Calculations on the reaction of SiFI3 with HI to form SiI4 and HF in the gas phase with ωB97X-D3(BJ) yield a r(Si–I) for the bond formed in the first product of 2.40 angstrom, a Mayer bond order of the first product's new silicon–iodine bond of 1.23, a Si Hirshfeld charge (first product) of 0.15 e, a r_H–F (new bond in product 2) of 0.93 angstrom and a Mayer bond order of the new H-F bond in the second product of 0.97.